According to r²SCAN, Ba4As2Se in Cc has a net magnetization of 0.00 μ_B/atom.
At the r²SCAN+rVV10 level, CsGaSb4Si2Se12 in P-42c shows a net magnetization of 0.00 μ_B/atom.
According to r²SCAN+rVV10, tantalum disulphide in Pmma has a net magnetization of 0.00 μ_B/atom.
At the r²SCAN level, W4AlC3 in P63/mmc shows a net magnetization of 0.00 μ_B/atom.
At the r²SCAN level, CaCu3Al4O12 in Im-3 shows a net magnetization of 0.05 μ_B/atom.
At the r²SCAN+rVV10 level, bismuth arsenide in R-3c shows a net magnetization of 0.00 μ_B/atom.
At the r²SCAN level, Y7MoSi8O28 in P1 (remark: the magnetic order is undecided) shows a net magnetization of 0.07 μ_B/atom.
At the r²SCAN level, Sc3C2 in Fddd (remark: the magnetic order is undecided) shows a net magnetization of 0.20 μ_B/atom.
At the r²SCAN level, NiPt5 in I4/mmm shows a net magnetization of 0.37 μ_B/atom.
According to r²SCAN, Sn6As4OS in P1 has a net magnetization of 0.00 μ_B/atom.
According to r²SCAN, LiLaTiO4 in P4/nmm has a net magnetization of 0.00 μ_B/atom.
According to r²SCAN, Ta2NbW5Os in C2/m has a net magnetization of 0.00 μ_B/atom.
According to r²SCAN, Chevrel-phase MgMo3Se4 in P-1 has a net magnetization of 0.00 μ_B/atom.
At the r²SCAN level, ScB13C in Ima2 shows a net magnetization of 0.00 μ_B/atom.
According to r²SCAN, Ac3Pd12ThS16 in Fm-3 has a net magnetization of 0.00 μ_B/atom.
According to r²SCAN, LiTb4Ni in F-43m (remark: 4f moments left out) has a net magnetization of 0.00 μ_B/atom.
At the r²SCAN level, La2Ru in Pnma shows a net magnetization of 0.00 μ_B/atom.
According to r²SCAN+rVV10, Bi6Nb5Se16 in Cm has a net magnetization of 0.00 μ_B/atom.
At the PBEsol level, KHf2N3 in I4/mmm shows a net magnetization of 0.00 μ_B/atom.
At the r²SCAN+U level, nickel tantalate in Pbcn shows a net magnetization of 0.00 μ_B/atom.
As measured, MnSe2 (P-3m1) has a saturation moment per atom of 1.3 μB (monolayer, film, approximate, MBE-grown on GaSe-seeded GaAs). According to r²SCAN, 1T-MnSe2 in P-3m1 (remark: the magnetic order is undecided) has a net magnetization of 1.00 μ_B/atom.
At the r²SCAN level, Mn2InN in P63/mmc shows a net magnetization of 0.00 μ_B/atom.
At the LDA level, Ti6Pd16Al7 in Fm-3m shows a net magnetization of 0.00 μ_B/atom.
According to r²SCAN, Pd3PtSb4 in P2/m has a net magnetization of 0.00 μ_B/atom.
At the r²SCAN level, Pt2GaGe in Pmn21 shows a net magnetization of 0.00 μ_B/atom.
According to PBEsol, Hf6TiN8 in Fm-3m has a net magnetization of 0.00 μ_B/atom.
At the PBE0 level, CsAg2I3 in Pnma shows a net magnetization of 0.00 μ_B/atom.
At the r²SCAN+rVV10 level, RbKTi4W10Bi2 in P4/nmm (remark: the magnetic order is undecided) shows a net magnetization of 0.11 μ_B/atom.
At the r²SCAN+U level, Li2NiHfO4 in P4122 shows a net magnetization of 0.00 μ_B/atom.
According to r²SCAN0, PbSc7In7TiF48 in P1 has a net magnetization of 0.00 μ_B/atom.
According to r²SCAN, MgIr2O6 in P321 has a net magnetization of 0.00 μ_B/atom.
At the r²SCAN level, Lu20Pa3HfZrAl15C32 in P1 shows a net magnetization of 0.00 μ_B/atom.